Task: estimate the r2SCAN+rVV10 with HSE06 band edges result for Pnma GeSe(100) on P42/n Ag4SiO4(101).
Answer: valence band discontinuity ΔEv (positive if higher in GeSe) 1.00 eV and conduction band discontinuity ΔEc (positive if higher in GeSe) 0.538 eV